Calculated properties

Crystal  Theory  Volume [Å³ per atom]
CdI2-type HfSe2  r2SCAN+rVV10  25.2